Calculations on CuMnO3 [R-3, No. 148] with PBE+U yield a net magnetization of 0.40 μB/atom.
With AM05, we obtain for GeSi2N4 [P2_1/m, No. 11] (remark: doubtful: it includes the strain energy of another functional's geometry) a formation energy from the elements of -0.90 eV per atom.